First-principles data

PBE run on monoclinic AsGa4Sb3 (space group Cm), +2% biaxial strain in (001), no Poisson relaxation finished: total energy per atom referenced to zero strain = 7.189 meV/atom, average in-plane stress (tensile positive) = 2.054 GPa
PET-MAD-S 1.6+D3(BJ) (machine-learned potential) run on AlCl3, free-standing 2D crystal, biaxially strained in plane by +2% finished: total energy per atom referenced to zero strain = 5.516 meV/atom, avg. in-plane σ2D (tension > 0) = 1.114 N/m